First-principles data

1. reaction Ru(C6H6)(chd)* → Ru(cyclo[CH2CHCHCHCHCH])(C6H6)* + H* on Ru(10-15) precovered with 5.9 CO per nm², 1.69 nm² cell, chd: 1,3-cyclohexadiene: harmonic transition-state theory on optB88-vdW//rev-vdW-DF2 (remark: the same calculation in rev-vdW-DF2 missed its lab check on clean surfaces' barriers; any barrier to entering the layer is left out; may be too fast, as any rise to the separated fragments isn't counted) log10 of the reaction probability per collision from the gas (300 °C, if the layer doesn't block it) 0.0